Calculated properties

With r²SCAN, we obtain for monoclinic ordered RbCl0.8I0.2 (C2/m) an enthalpy of formation of -2.13 eV/atom.
With HSE, we obtain for tetragonal Cs2YbCl4 (I4/mmm) an enthalpy of formation of -2.32 eV/atom.